With DFT-HSE06, we obtain for AgPtLa$_{2}$ (space group No. 123) (remark: doubtful: it includes the strain energy of another functional's geometry) an enthalpy of formation of -0.7 eV per atom.
With DD-r2SCANH, we obtain for AlMgTlI$_{2}$Br$_{4}$ (space group No. 5) a computed minimum vertical band gap of 5.174 eV.
With PBE0-1/3, we obtain for Sb$_{2}$SO$_{6}$ (space group No. 15) (-0.75% biaxial strain in the (010) plane) a computed band-gap energy of 5.7 eV.
With DFT-PBEsol, we obtain for Zn$_{2}$IrTi (space group No. 216) a bulk modulus K of 178 GPa.
Calculations on Ge5SSe2Te2 (space group R-3m) with PET-OMat-S (machine-learned potential) (remark: without LO-TO splitting) yield a top zone-centre optical mode of 212 cm^-1.
Calculations on Hf$_{2}$N (space group No. 58) with DFT (LDA) yield an electronic DOS in a window of about ±0.2 eV centered on the Fermi energy of 0.446 states/eV per atom.
Calculations on Hg$_{2}$ZnAu$_{6}$Pt$_{3}$ (space group No. 35) (-2% biaxial strain in the (100) plane) with GAM yield an electronic DOS in a window of about ±0.4 eV centered on the Fermi energy of 0.321 states/eV per atom and a ⟨σ$_{∥}$⟩ (tension positive) of -2.048 GPa.
Calculations on MgCu2GeTe4 (space group I-42m) (at 4 GPa) with DFT-r2SCAN yield a lowest zone-center optical phonon frequency (negative if imaginary) of 39.32 cm^-1.
With rMGGAC, we obtain for SbSeBr (space group No. 156) a computed band-gap energy of 1.4 eV. In experiments on SbSeBr (SbSI type, Pnma), the band gap is 1.84 eV.
Calculations on CdIn$_{2}$F$_{4}$ (space group No. 139) with r2SCAN+rVV10 yield a hole eff. mass (directional harmonic avg.) of 0.564 m₀, a G$_{Hill}$ of 23.86 GPa, a Young's modulus (Voigt–Reuss–Hill average) of 60.83 GPa, an elastic constant C$_{11}$ of 82.12 GPa and an elastic constant C$_{12}$ of 53.09 GPa.
Calculations on WGe (space group No. 198) with HSEsol (remark: without LO-TO splitting) yield a top zone-centre optical mode of 308 cm^-1.
Calculations on Mo$_{3}$Ta$_{4}$ (space group No. 166) (on the lattice of V4Mo3) with DFT-r2SCAN yield an average distance from each atom to its closest neighbor of 2.607 Å and a mean bond length between the Ta site and its 14 nearest neighbours of 2.816 Å.
With LDA (VWN), we obtain for Ni8AgAu (space group P2/m) a magnetic moment per atom of 0.5 μ_B/atom.
With DFT-HSE06, we obtain for SbSO (space group No. 139) (+2% uniaxial strain along [110], other dimensions held) a lowest zone-center optical phonon frequency (negative if imaginary) of -137.8 cm^-1.
Calculations on ZrSc$_{2}$Zn$_{2}$ (space group No. 139) with r2SCAN+SOC yield an enthalpy of formation of -0.2 eV per atom.
Calculations on MgCd3SSe3 (space group R3m) (+2% biaxial strain in the (0001) plane) with PET-OMat-S (machine-learned potential) yield a mean atomic volume of 29 Å³ per atom.
With DFT-PBEsol, we obtain for rock-salt TiN (-2.4% biaxial strain in the (111) plane) a resistivity–mean free path product in the basal plane of 5.720 10⁻¹⁶ Ω m², a (ρλ)_c of 6.088 10⁻¹⁶ Ω m², a strain energy E$_{s}$ of 20.31 meV/atom and a ⟨σ$_{∥}$⟩ (tension positive) of -15.37 GPa.
Calculations on Heusler AlCo$_{2}$Nb (space group No. 225) with DFT-PBEsol yield a lowest zone-center optical phonon frequency (negative if imaginary) of 211.9 cm^-1.
With DFT-r2SCAN, we obtain for InAl$_{3}$P$_{2}$Bi$_{2}$ (space group No. 35) (remark: without LO-TO splitting) a top zone-centre optical mode of 366 cm^-1.
Calculations on InCoMn$_{2}$ (space group No. 216) (-1% biaxial strain in the (111) plane) with DFT-PBEsol (remark: not the ground state) yield an electronic DOS in a window of about ±0.2 eV centered on the Fermi energy of 0.979 states/eV per atom, an average v$_{F}$ of 2.440 10⁵ m/s, a spin polarization around the Fermi energy of -43.55 %, a maximum site-projected spin moment of 3.310 μB, a strain energy E$_{s}$ of 2.365 meV/atom and a ⟨σ$_{∥}$⟩ (tension positive) of -2.459 GPa.
With DFT-HSE06, we obtain for Cu$_{2}$B$_{2}$S$_{3}$Se (space group No. 5) (+2% biaxial strain in the (001) plane, other dimensions held) a computed band-gap energy of 2.7 eV.
Calculations on TiVCN (space group No. 109) with DFT-HSE06 (remark: doubtful: it includes the strain energy of another functional's geometry) yield an enthalpy of formation of -1.1 eV per atom.
Calculations on AuRbC$_{2}$ (space group No. 123) with DFT-HSE06 yield a mass per unit volume of 4.705 g/cm3, an average distance from each atom to its closest neighbor of 1.935 Å, an a-axis length of 4.557 Å, a cell parameter along the c axis of 5.208 Å and a mean bond length between the Rb site and its 8 nearest neighbours of 3.281 Å.
With MACE-MPA-0 (machine-learned potential), we obtain for ordered Si$_{0.5}$Ge$_{0.5}$O$_{2}$ (space group No. 1) (at 2 GPa) a lowest zone-center optical phonon frequency (negative if imaginary) of 60.48 cm^-1.
With DFT-PBEsol, we obtain for TlZnCsH$_{4}$ (space group No. 107) a hole eff. mass (directional harmonic avg.) of 0.502 m₀.
Calculations on AlTiIrTa (space group No. 216) with MS2 (remark: not the ground state) yield a magnetic moment per atom of 0.7 μ_B/atom.
With DFT-HSE06, we obtain for SnAlMn (space group No. 62) (-0.8% biaxial strain in the (001) plane) (remark: without LO-TO splitting) a top zone-centre optical mode of 390 cm^-1.
Calculations on V$_{2}$CGe (space group No. 12) with DFT-PBEsol (remark: without LO-TO splitting) yield a top zone-centre optical mode of 739 cm^-1.
With MACE-MPA-0 (machine-learned potential), we obtain for Au$_{5}$YAs (space group No. 123) a mean atomic volume of 21 Å³ per atom.
Calculations on Au$_{3}$Zr$_{2}$Ag (space group No. 123) with DFT-PBEsol (remark: doubtful) yield a Drude ħω_p (c-axis component) of 4.581 eV.
Calculations on CdKP (space group No. 194) with DFT-PBEsol (remark: without LO-TO splitting) yield a top zone-centre optical mode of 279 cm^-1.
Calculations on AuKS (space group No. 62) with WC (remark: doubtful: it includes the strain energy of another functional's geometry) yield an enthalpy of formation of -0.7 eV per atom.